{"formula": "CH₃CCH on Mo(321)", "xc": "optB88-vdW//rev-vdW-DF2", "remark": "the same calculation in rev-vdW-DF2 missed its lab check on binding energies", "harmonic-oscillator adsorption free energy at 10 Pa, 200 °C [eV]": -2.29, "harmonic-oscillator adsorption free energy at 10 Pa, 300 °C [eV]": -2.03, "harmonic-oscillator adsorption free energy at 10 Pa, 400 °C [eV]": -1.76}